First-principles data

the reaction SiICH2CHCH2* → CH2CHCH2* + SiI* on Ni/Si-terminated NiSi(010) (axes b < a < c) by RPBE//rev-vdW-DF2 (remark: not checked against measurements) → reaction energy (each species adsorbed separately) -0.19 eV
the reaction SiHCl3* → SiHCl2* + Cl* on Co/Si-terminated CoSi(100) precovered with 3.4 CH2CHCH2 per nm², 1.17 nm² cell by RPBE//rev-vdW-DF2 (remark: not checked against measurements; the layer rearranges into a higher form than its reference, and a lower one may exist) → reaction energy (each species adsorbed separately) -0.15 eV
Me-amd* + SiH2* formation from SiH2N(C(CH3)(NCH3))(CH3)* on (110)-oriented, Co/Si-terminated CoSi2, Me-amd: N,N'-dimethylacetamidinate by r²SCAN+rVV10//rev-vdW-DF2 (remark: not checked against measurements) → reaction energy (each species adsorbed separately) -0.20 eV
(110) CuCl, ligand transfer Cl* + Htfac → tfac* + HCl (tfac = trifluoroacetylacetonate), which hands tfac to a top Cu atom (originally bonded to 3 Cl), surface unit cell of 1.60 nm² by ωB97M-V//r²SCAN+rVV10 (remark: not checked against measurements; the whole slab distorted, so it may not be the real surface) → reaction energy (from the separated reactants to the separated products, in the surface's lowest form found) 0.70 eV
otherwise clean AlN(10-10), reaction SiH4(g) + NH2* → NH(SiH3)* + H2(g) (exchange with a surface group; the two bonds swap partners) at a surface Al atom, a neighbouring N bears H, 1.23 nm² cell by RPBE//r²SCAN+rVV10 (remark: not checked against measurements; other bonds change too) → reaction energy (from the separated reactants to the separated products) -0.40 eV, reaction energy (from the separated reactants to the adsorbed products, before desorption) -0.44 eV, desorption energy of the gaseous product 0.04 eV
amorphous GeSe, reaction Ge-Se + HF → Ge-F + H-Se of one molecule with one Ge-Se bond, at one 2.4 Å bond picked for a low product, with the attacked Ge bonded to 4 Se, and the leaving Se to 2 Ge at an angle of 94° to the bond by r²SCAN on r²SCAN+rVV10 geometries (remark: the same calculation in r2SCAN+rVV10 missed its lab check on reaction energies; a learned potential made the glass) → reaction energy (from the free gas and the empty glass, negative if favourable) -0.13 eV
reaction Ir(C2H4)2(Cp)* + H* → Ir(C2H4)2* + CpH* on Ir(100) by RPBE//rev-vdW-DF2 (remark: this method puts whole depositions too far uphill; a bond is so stretched that an adsorbate may be little more than its pieces) → reaction energy (each species adsorbed separately) -2.79 eV
otherwise hydrogen-terminated Ge(001) 2x1 surface, reaction I* + H* → HI(g) (recombinative desorption) at the two atoms of one dimer (Ge-I and Ge-H), surface cell area 2.56 nm² by RPBE//r²SCAN+rVV10 (remark: not checked against measurements) → reaction energy (to the separated products) 1.67 eV
elementary step ZrI2* → ZrI* + I* on D0₂₃-type ZrAl3(110) with Al termination by rev-vdW-DF2 (remark: this method puts whole depositions too far uphill) → reaction energy (each species adsorbed separately) 0.10 eV
reaction H2* → 2 H* on Ni-terminated δ-Ni2Si(100) (axes b < a < c) precovered with 13.4 Si per nm², 1.05 nm² surface supercell by r²SCAN+rVV10//rev-vdW-DF2 (remark: not checked against measurements; the surface itself rearranges) → reaction energy (each species adsorbed separately) -1.85 eV
bare Co(0001), reaction F* + SiMe3* → SiMe3F (ligand's removal by a reducing agent's fragment; following SiMe3F → SiMe3* + F*; the grafted Si is bonded to three Co of the surface), 0.84 nm² cell by r²SCAN+rVV10 (remark: not checked against measurements) → reaction energy (to the separated products) 0.43 eV
reaction Al(CH3)* → Al* + CH3* on Al/Co-terminated CoAl(110) precovered with 7.7 Al(CH3) per nm², 0.91 nm² surface supercell by RPBE//rev-vdW-DF2 (remark: this method puts whole depositions too far uphill) → reaction energy (each species adsorbed separately) 2.08 eV
Si(110) with a monolayer of H (one on each outermost Si atom), etch step (*Si)(*SiH)2SiBr + Br2(g) → (*Si)(*SiH)SiBr2 + *SiHBr (Br2 breaking the Si-Si chain bond), 1.25 nm² supercell by r²SCAN+rVV10 (remark: not checked against measurements; a ligand bridges two atoms, which the equation doesn't show; other bonds change too) → reaction energy (from the separated reactants to the product) 0.35 eV
cyclo[C(CHC)CH(O)CHCCH]_ad → CHCCHCH(O)CCHC_ad on the (100) surface of Rh by rev-vdW-DF2 (remark: not checked against measurements) → reaction energy (each species adsorbed separately) -0.47 eV
H/4H-SiC(000-1) at a coverage of one H on every surface C site, etch step (*Si)CH3 + *Si-H → *Si-*Si + CH4(g) (CH4 leaving, with a neighbour's H; once the site has reacted with 2 H2), 0.98 nm² supercell by HSE06-D3(BJ)//r²SCAN+rVV10 (remark: not checked against measurements; may include the relief of strain in an etched pit; on the hexagonally stacked one of this polytype's two terraces; other bonds change too) → reaction energy (to the adsorbed products, before desorption) -0.84 eV
amorphous phase of LaAlO3, reaction Al-O + H2O → Al-OH + H-O of one molecule with one Al-O bond, single representative site, bond length 1.75 Å, nearest neighbors 4 O for the attacked Al and 2 Al and 2 La for the leaving O, whose other bonds lie at 85°, 121° and 126° to the breaking bond by PBE0-D3(BJ) on r²SCAN+rVV10 geometries (remark: the same calculation in r2SCAN+rVV10 missed its lab check on reaction energies; a learned potential made the glass; other bonds change too; the search is unsure in glasses with a metal) → reaction energy (from the free gas and the empty glass, negative if favourable) 0.26 eV
reaction TaH2(NH3)Cp2* → TaH2Cp2* + NH3* on N-terminated ε-TaN(10-11) by RPBE//rev-vdW-DF2 (remark: this method puts whole depositions too far uphill; an adsorbate's ring lies on the surface, and has nearly left its metal) → reaction energy (each species adsorbed separately) -1.15 eV
surface reaction SiF2N(CH3)2* → N(CH3)2* + SiF2* on C54 TiSi2(131) (Si/Ti termination, a < b < c setting) by RPBE//rev-vdW-DF2 (remark: not checked against measurements) → reaction energy (each species adsorbed separately) 0.06 eV
surface reaction CH3C(CH3)CH3_ads → CH3C(CH2)CH3_ads + H_ads on RuAl(110), Al/Ru termination by r²SCAN+rVV10//rev-vdW-DF2 (remark: not checked against measurements; the slab's lower magnetic state isn't used) → reaction energy (each species adsorbed separately) -0.86 eV
reaction Cu(dmap)* → Cu(CH3N(CH2)CH2CH(CH3)O)* + H* on Al/Cu-terminated θ-CuAl2(101), dmap: 1-dimethylamino-2-propoxide by optB88-vdW//rev-vdW-DF2 (remark: this method puts whole depositions too far uphill; the surface itself rearranges) → reaction energy (each species adsorbed separately) 0.24 eV
reaction (MeCp)* → cyclo[C(CH2)CHCHCHCH]* + H* on Hf/N-terminated HfN(100) by RPBE//rev-vdW-DF2 (remark: not checked against measurements) → reaction energy (each species adsorbed separately) -0.34 eV
dissociation of adsorbed CH3OH into adsorbed CH3O and H on Mo(110) at an EtCp precoverage of 2.3 nm⁻², 1.75 nm² surface supercell by optB88-vdW//rev-vdW-DF2 (remark: not checked against measurements) → reaction energy (each species adsorbed separately) -1.47 eV
amorphous TeO2, reaction Te-O + H2O → Te-OH + H-O of one molecule with one Te-O bond, at one 2.13 Å bond picked as typical, with the attacked Te bonded to 4 O, and the leaving O to 2 Te at an angle of 132° to the bond by r²SCAN+rVV10 (remark: this method missed its lab check on reaction energies; a learned potential made the glass; other bonds change too) → reaction energy (from the free gas and the empty glass, negative if favourable) -0.09 eV
β-phase Si3N4 (0001) surface functionalized with chlorine at 6.0 atoms/nm² and NH at 6.0 groups/nm², etch step (*N)2(*NH)SiCl + HF(g) + H2O(g) → (*N)2SiClF + *NH2 + H2O(g) (HF breaking the Si-N back bond (to *NH), with H2O as the proton's relay), 1.50 nm² supercell by rev-vdW-DF2//r²SCAN+rVV10 (remark: not checked against measurements; the path runs on past a lower adduct) → reaction energy (from the separated reactants to the separated products) 1.24 eV, reaction energy (from the separated reactants to the adsorbed products, before desorption) 1.04 eV, desorption energy of the gaseous product 0.21 eV
the reaction acac* + N2H4* → Hacac* + NH2NH* on Pt(111), Hacac: acetylacetone (enol), acac: acetylacetonate by rev-vdW-DF2 (remark: not checked against measurements) → reaction energy (each species adsorbed separately) -0.33 eV
H-free amorphous silicon oxycarbide with 9 at.% C (Si42C10O64 model), reaction Si-O + H2S → Si-SH + H-O of one molecule with one Si-O bond, lowest-lying among such bonds considered by rev-vdW-DF2 on r²SCAN+rVV10 geometries (remark: the same calculation in r2SCAN+rVV10 missed its lab check on reaction energies; the glass is a bond-switching model) → reaction energy (from the free gas and the empty glass, negative if favourable) -0.61 eV
reaction Ti(CH3CH(CH3)O)(CH3C(CH3)O)* → Ti(CH3CH(CH3)O)* + CH3C(CH3)O* on Si/Ti-terminated Ti5Si3(0001) by r²SCAN+rVV10//rev-vdW-DF2 (remark: this method puts whole depositions too far uphill; run without spin, with rev-vdW-DF2's change with spin added; the program warned about an electronic state) → reaction energy (each species adsorbed separately) 0.21 eV
the reaction CpH* → (Cp)* + H* on Si-terminated HfSi(210) (axes b < c < a) by optB88-vdW//rev-vdW-DF2 (remark: not checked against measurements) → reaction energy (each species adsorbed separately) -0.71 eV
bare InAs(110) surface, etch step *AsH2 + *AsH → *As + AsH3(g) (AsH3 forming from AsH2 and a neighbouring AsH; once the site has reacted with 3 HBr), surface unit cell of 1.57 nm² by RPBE//r²SCAN+rVV10 (remark: not checked against measurements; the initial surface may have a lower form) → reaction energy (to the separated products) -0.03 eV, reaction energy (to the adsorbed products, before desorption) 0.69 eV
CH3CH2I* dissociation to C2H5* + I* on CH2CHCH2/Ru(0001) with 2.9 CH2CHCH2 species/nm², 1.02 nm² surface supercell by rev-vdW-DF2 (remark: not checked against measurements) → reaction energy (each species adsorbed separately) -1.61 eV
the reaction Al(iPr-amd)* → Al* + iPr-amd* on Al-terminated Ni2Al3(10-11), iPr-amd: N,N'-diisopropylacetamidinate by RPBE//rev-vdW-DF2 (remark: this method puts whole depositions too far uphill) → reaction energy (each species adsorbed separately) -1.14 eV
bare β-Mo2N(001), etch step ClF3(g) → Cl (on 2 Mo) + 3 F (each on 1 Mo) (ClF3 breaking its Cl-F bond), 1.44 nm² cell by RPBE//r²SCAN+rVV10 (remark: not checked against measurements; its electronic state is in doubt; r2SCAN+rVV10's magnetism here may be an artefact; the surface is metastable, as it has a lower form) → reaction energy (from the separated reactants to the product) -11.11 eV